Calculated properties

Compound & Theory & Remark & Base-10 logarithm of the desorption rate constant in s⁻¹ at 200 °C & Base-10 logarithm of the desorption rate constant in s⁻¹ at 300 °C & Base-10 logarithm of the desorption rate constant in s⁻¹ at 400 °C \\
\hline
MoOBr2 adsorbed on the Mo (321) facet & detailed balance with unit sticking on RPBE//rev-vdW-DF2 & the same calculation in rev-vdW-DF2 missed its lab check on binding energies; a pose with a barely broken bond is lower; some starts fell apart, so it may be short-lived & -28.7 & -20.4 & -14.6 \\